Computed values

crystal, symmetry, system, measured, functional, result
NbSiSb, P4/nmm, -, -, r²SCAN, cell length a 3.652 Å; c lattice constant 8.213 Å; density 7.359 g cm⁻³; average distance from each atom to its closest neighbor 2.702 Å; average distance from Sb to its 9 nearest neighbors 3.037 Å
InGa3P2Sb2, P-4m2, -, -, r²SCAN, cell length a 4.179 Å; c lattice constant 11.81 Å
In₃GaTe₂Se₂, Pm, -, -, HSE06+D3, cell length a 7.133 Å; cell parameter along the b axis 4.108 Å; average distance from each atom to its closest neighbor 2.647 Å; β angle of the conventional unit cell 103.7 degrees
BaZn₂Al, R3̄m, -, -, r²SCAN, cell length a 4.419 Å; c lattice constant 17.82 Å
CsCl-type LaAg, Pm-3m, -, "a = 3.814 Å (CsCl type, polycrystal, 298 K, X-ray diffraction)", r²SCAN, cell length a 3.816 Å; density 7.375 g cm⁻³; average distance from each atom to its closest neighbor 3.305 Å; smallest interatomic separation 3.305 Å
CaZrFe₄Si₄, P4/mmm, -, -, GGA-PBEsol, cell length a 3.862 Å; c lattice constant 9.451 Å
Mg3V2O8, R-3m, -, "Mg3V2O8 (orthorhombic, Cmce): density = 3.473 g/cm³ (calculated crystallographic density)", HSE, cell length a 5.997 Å; c lattice constant 13.70 Å; density 3.534 g cm⁻³; average distance from each atom to its closest neighbor 1.782 Å; smallest interatomic separation 1.683 Å
skippenite (Bi2Se2Te), R-3m, "Lu substituting for Bi, 1 in 14", -, rVV10, cell length a 4.316 Å; c lattice constant 29.68 Å; average distance from the dopant site to its 6 nearest neighbors 2.980 Å; per-atom volume change ΔV/V0 -0.476 %
Sc2In3AlN6, P31m, "P substituting for N (next to 3 In and 1 Sc), 1 in 18", -, r²SCAN, cell length a 6.082 Å; c lattice constant 5.501 Å; average distance from the dopant site to its 4 nearest neighbors 2.426 Å; per-atom volume change ΔV/V0 2.945 %
RbBrF₂, P6₃/mmc, -, -, r²SCAN, cell length a 4.588 Å; c lattice constant 11.82 Å
ordered Cd₀.₂₅Zn₀.₇₅S, P4̄m2, "point defect As_S (next to 2 Cd and 2 Zn), 12.5% As", -, r²SCAN, cell length a 3.856 Å; c lattice constant 11.41 Å; average distance from the dopant site to its 4 nearest neighbors 2.495 Å; per-atom volume change ΔV/V0 1.458 %
TaVO5, Pnma, "Mo substituting for V, 1 in 4", -, r²SCAN, cell length a 12.01 Å; cell parameter along the b axis 5.582 Å; c lattice constant 7.028 Å; average distance from the dopant site to its 4 nearest neighbors 1.763 Å; per-atom volume change ΔV/V0 1.789 %
MgZr4N5, I4/m, "C substituting for N (next to 2 Mg and 4 Zr), 1 in 15", -, r²SCAN, cell length a 7.223 Å; c lattice constant 4.541 Å; average distance from the dopant site to its 6 nearest neighbors 2.265 Å; per-atom volume change ΔV/V0 0.773 %
M-type yttrium orthotantalate, -, "point defect Ir_Y, 1 in 4", -, HSE, cell length a 6.952 Å; cell parameter along the b axis 10.97 Å; c lattice constant 4.975 Å; average distance from the dopant site to its 8 nearest neighbors 2.365 Å; per-atom volume change ΔV/V0 -1.962 %
PbZnS₂, P3m1, "point defect P_S (site 4 of 4), 1 in 16", -, r2SCAN+D3(BJ), cell length a 3.854 Å; c lattice constant 14.98 Å; average distance from the dopant site to its 3 nearest neighbors 2.631 Å; per-atom volume change ΔV/V0 -1.967 %
HfPd₂Au₆, -, "(100) slab, about 12 Å thick (on the ordered crystal's own axes)", -, GGA-PBEsol, cell length a 3.969 Å; cell parameter along the b axis 6.485 Å; average distance from each atom to its closest neighbor 2.780 Å; thickness excluding van der Waals radii 10.56 Å
AgCuAl₂Te₄, I4̄2m, -, -, r²SCAN, cell length a 6.092 Å; c lattice constant 12.47 Å; density 5.279 g cm⁻³; average distance from each atom to its closest neighbor 2.618 Å; average distance from Al to its 4 nearest neighbors 2.656 Å
Ba₂Mg₄In₃Ga, C222, "point defect Au_In (4-fold site), 1 in 9", -, GGA-PBEsol, cell length a 7.063 Å; cell parameter along the b axis 6.802 Å; c lattice constant 11.59 Å; average distance from the dopant site to its 4 nearest neighbors 2.699 Å; per-atom volume change ΔV/V0 -1.239 %
γ-indium(II) selenide, -, "point defect As_Se (site 1 of 2), 1 in 14", -, r2SCAN+D3(BJ), cell length a 4.050 Å; c lattice constant 24.80 Å; average distance from the dopant site to its 3 nearest neighbors 2.595 Å; per-atom volume change ΔV/V0 -0.590 %
BaIrO₂, Cmcm, -, -, r²SCAN, cell length a 5.688 Å; cell parameter along the b axis 9.409 Å; c lattice constant 5.156 Å; density 8.704 g cm⁻³; average distance from each atom to its closest neighbor 2.205 Å; average distance from O to its 2 nearest neighbors 2.029 Å
pentaniobium trisilicide (Nb₅Si₃), P6₃/mcm, "point defect W_Si, 8.33% W", -, r²SCAN, cell length a 7.560 Å; c lattice constant 5.272 Å; average distance from the dopant site to its 11 nearest neighbors 2.788 Å; per-atom volume change ΔV/V0 1.220 %
MnCo₈, I4/mmm, -, -, r²SCAN, cell length a 7.520 Å; c lattice constant 3.547 Å; density 8.715 g cm⁻³; average distance from each atom to its closest neighbor 2.428 Å; smallest interatomic separation 2.406 Å
chalcopyrite-ordered In₀.₅Ga₀.₅As, -, "point defect Ge_Ga, 25% Ge", -, r²SCAN, cell length a 5.954 Å; c lattice constant 11.74 Å; average distance from the dopant site to its 4 nearest neighbors 2.509 Å; per-atom volume change ΔV/V0 2.178 %
Ta3Pd2, I4/mmm, "Au substituting for Pd, 5.56% Au", -, r²SCAN, cell length a 3.282 Å; c lattice constant 15.54 Å; average distance from the dopant site to its 14 nearest neighbors 2.974 Å; per-atom volume change ΔV/V0 0.312 %
Li₂Ag₂TiS₄, I4̄2m, -, -, HSE, cell length a 5.955 Å; c lattice constant 10.85 Å
SrLaRh₅As₂, P4/mmm, "point defect Gd_La, 1 in 4", -, GGA-PBEsol, cell length a 4.176 Å; c lattice constant 9.178 Å; average distance from the dopant site to its 12 nearest neighbors 2.919 Å; per-atom volume change ΔV/V0 -0.596 %
Ti₂OF₅, Imm2, "point defect N_O, 1 in 4", -, GGA-PBEsol, cell length a 5.491 Å; cell parameter along the b axis 7.600 Å; c lattice constant 5.490 Å; average distance from the dopant site to its 2 nearest neighbors 1.758 Å; per-atom volume change ΔV/V0 0.163 %
Mg₂GaSbN₄, Pmn2₁, "point defect Na_Mg, 1 in 8", -, r²SCAN, cell length a 6.511 Å; cell parameter along the b axis 5.954 Å; c lattice constant 5.384 Å; average distance from the dopant site to its 4 nearest neighbors 2.277 Å; per-atom volume change ΔV/V0 1.633 %
Cu2BiO4, C2/c, "Sb substituting for Bi, 1 in 4", -, r²SCAN, cell length a 7.982 Å; cell parameter along the b axis 9.715 Å; c lattice constant 5.703 Å; average distance from the dopant site to its 8 nearest neighbors 2.180 Å; per-atom volume change ΔV/V0 -3.441 %
Sn₃Si₅C₆Ge₂, P1, -, -, GGA-PBEsol, cell length a 3.347 Å; cell parameter along the b axis 6.068 Å; c lattice constant 11.90 Å
ordered CsCl₀.₂₅I₀.₇₅, Cmmm, -, -, r²SCAN, cell length a 10.77 Å; cell parameter along the b axis 15.20 Å; c lattice constant 5.369 Å
BaTeSe2, P4mm, -, -, GGA-PBEsol, cell length a 5.347 Å; c lattice constant 4.243 Å